Computed values

We ran DFT-LDA on ReMo3S8 (P-6m2) and found that its density of states N(E) averaged over approximately E$_F$ ± 0.4 eV is 0.257 states/eV per atom and its maximum atom-resolved spin moment is 0.001 μB. When CoNiSi$_4$ (R$\bar{3}$m) (uniaxial [0001] strain of -1.6%) is calculated with vdW-DF-cx, the density of states N(E) averaged over approximately E$_F$ ± 0.4 eV is 0.216 states/eV per atom. When NbW$_3$Se$_8$ (P$\bar{6}$m2) (fixed NbW$_3$S$_8$ cell) is calculated with DFT-LDA (remark: doubtful), the density of states N(E) averaged over approximately E$_F$ ± 0.4 eV is 0.236 states/eV per atom. When ZrTaAlC (P6$_3$mc) is calculated with GGA-PBE, the density of states N(E) averaged over approximately E$_F$ ± 0.4 eV is 0.334 states/eV per atom. When In$_6$GaSb$_7$ (R3m) ((0001) biaxial strain, ε = +1.6%) is calculated with r²SCAN (remark: doubtful), the density of states N(E) averaged over approximately E$_F$ ± 0.4 eV is 0.039 states/eV per atom. When a sheet of NiO is calculated with GGA-PBE, the density of states N(E) averaged over approximately E$_F$ ± 0.4 eV is 0.860 states/eV per atom, the spin polarization near the Fermi level is -45.35 % and the maximum atom-resolved spin moment is 0.900 μB. When Li$_3$VNi$_3$O$_8$ (R$\bar{3}$m) is calculated with GGA-PBE, the density of states N(E) averaged over approximately E$_F$ ± 0.4 eV is 0.403 states/eV per atom, the spin polarization near the Fermi level is 86.05 % and the maximum atom-resolved spin moment is 0.967 μB. We ran LDA (VWN) on Fe8Co7Ni (P4/mmm) (at 6 GPa) and found that its density of states N(E) averaged over approximately E$_F$ ± 0.4 eV is 0.949 states/eV per atom, its spin polarization near the Fermi level is -57.34 % and its maximum atom-resolved spin moment is 2.709 μB. When RuCoCu$_4$Al$_6$ (P2/m) (at p = 6 GPa) is calculated with DFT-LDA, the density of states N(E) averaged over approximately E$_F$ ± 0.4 eV is 0.421 states/eV per atom. We ran GGA-PBE on MnFe$_3$ (C2/m) (uniaxial [001] strain of +1.5%) and found that its density of states N(E) averaged over approximately E$_F$ ± 0.4 eV is 1.170 states/eV per atom, its maximum atom-resolved spin moment is 1.916 μB, its energy difference ΔE with respect to the unstrained lattice is 3.261 meV/atom and its uniaxial normal stress (compression negative) is 6.349 GPa. When Si$_2$GeSb$_4$ (P2$_1$/m) is calculated with r²SCAN, the density of states N(E) averaged over approximately E$_F$ ± 0.4 eV is 0.335 states/eV per atom. When ZnMn$_2$Se$_4$ (Fd$\bar{3}$m) is calculated with GGA-PBE, the density of states N(E) averaged over approximately E$_F$ ± 0.4 eV is 0.445 states/eV per atom, the spin polarization near the Fermi level is 60.42 % and the maximum atom-resolved spin moment is 3.767 μB. When AuCu$_5$Sn$_6$ (P$\bar{3}$m1) (at p = 2 GPa) is calculated with optB88-vdW, the density of states N(E) averaged over approximately E$_F$ ± 0.4 eV is 0.322 states/eV per atom. When Sn6C5Ge (P3m1) is calculated with WC (remark: doubtful), the density of states N(E) averaged over approximately E$_F$ ± 0.4 eV is 0.181 states/eV per atom. We ran optB86b-vdW on Nb2Sn2S3Se5 (P3m1) (remark: doubtful) and found that its density of states N(E) averaged over approximately E$_F$ ± 0.4 eV is 0.530 states/eV per atom. We ran r²SCAN on Mg$_{14}$CdSb (P$\bar{6}$m2) and found that its density of states N(E) averaged over approximately E$_F$ ± 0.4 eV is 0.364 states/eV per atom. When Ti$_5$VO$_{10}$ (Amm2) ((001) biaxial strain, ε = +3%) is calculated with GGA-PBEsol, the density of states N(E) averaged over approximately E$_F$ ± 0.4 eV is 0.634 states/eV per atom, the spin polarization near the Fermi level is 35.56 %, the maximum atom-resolved spin moment is 1.575 μB, the energy difference ΔE with respect to the unstrained lattice is 12.38 meV/atom and the mean in-plane stress (negative in compression) is 6.242 GPa. When Zr$_2$Ti$_2$Hf$_3$Si$_5$ (C2) (at p = 4.5 GPa) is calculated with GGA-PBEsol, the density of states N(E) averaged over approximately E$_F$ ± 0.4 eV is 0.686 states/eV per atom. We ran GGA-PBE on Fe$_7$NiB$_4$ (Amm2) (at p = 2.5 GPa) and found that its density of states N(E) averaged over approximately E$_F$ ± 0.4 eV is 0.757 states/eV per atom, its spin polarization near the Fermi level is -17.27 % and its maximum atom-resolved spin moment is 2.022 μB. When ZrW$_3$Si$_8$ (Amm2) is calculated with MS2, the density of states N(E) averaged over approximately E$_F$ ± 0.4 eV is 0.421 states/eV per atom. When LiCdC$_{12}$ (P6/mmm) is calculated with GGA-PBE (remark: doubtful: it relaxed to a cell whose proportions differ from the given one's by over 8%), the density of states N(E) averaged over approximately E$_F$ ± 0.4 eV is 0.136 states/eV per atom. We ran GFN1-xTB (tight binding) on Si$_3$C$_2$Ge (P3m1) (at p = 4.5 GPa) and found that its density of states N(E) averaged over approximately E$_F$ ± 0.4 eV is 0.277 states/eV per atom. When Ge4S5Te3 (Pm) (on the lattice of Hf4S5Te3) is calculated with DFT-LDA, the density of states N(E) averaged over approximately E$_F$ ± 0.4 eV is 0.416 states/eV per atom. When Mg$_{14}$ZnSb (P$\bar{6}$m2) is calculated with optB88-vdW, the density of states N(E) averaged over approximately E$_F$ ± 0.4 eV is 0.396 states/eV per atom. When Pd$_2$SeS$_3$ (Pc) is calculated with TPSS, the density of states N(E) averaged over approximately E$_F$ ± 0.4 eV is 0.169 states/eV per atom. When Ca2TaO4 (Cmce) is calculated with r²SCAN, the density of states N(E) averaged over approximately E$_F$ ± 0.4 eV is 0.350 states/eV per atom. When Pt$_2$Se$_3$Te (P$\bar{3}$m1) (+2% biaxial strain in (0001), no Poisson relaxation) is calculated with r2SCAN+D3(BJ), the density of states N(E) averaged over approximately E$_F$ ± 0.4 eV is 0.270 states/eV per atom, the energy difference ΔE with respect to the unstrained lattice is 12.42 meV/atom and the mean in-plane stress (negative in compression) is 4.394 GPa. When IrNi$_2$GeSi$_2$ (Pm) is calculated with GGA-PBEsol, the density of states N(E) averaged over approximately E$_F$ ± 0.4 eV is 0.208 states/eV per atom. When Nb$_3$AsP$_2$ (Cm) (Cm atomic arrangement with 42% mixed pairs) is calculated with GGA-PBEsol, the density of states N(E) averaged over approximately E$_F$ ± 0.4 eV is 0.288 states/eV per atom. We ran optB88-vdW on WMo3SeTe7 (Pm) and found that its density of states N(E) averaged over approximately E$_F$ ± 0.4 eV is 0.310 states/eV per atom. When MoAsI (Pnma) (at p = 2 GPa) is calculated with PBE+D3(BJ), the density of states N(E) averaged over approximately E$_F$ ± 0.4 eV is 0.575 states/eV per atom. We ran r²SCAN on Mo$_2$SiGe$_3$ (Pm) ((001) biaxial strain, ε = +2%) and found that its density of states N(E) averaged over approximately E$_F$ ± 0.4 eV is 0.115 states/eV per atom, its energy difference ΔE with respect to the unstrained lattice is 13.18 meV/atom and its mean in-plane stress (negative in compression) is 6.799 GPa.